Compound	Theory	Valence band lineup (InGaAs2 measured from BaSnO3) [eV]	Conduction band lineup (InGaAs2 measured from BaSnO3) [eV]
tetragonal InGaAs2(001) [zincblende (100)]/cubic BaSnO3(100) heterostructure	r2SCAN+rVV10 with HSE06 band edges	1.85	-0.172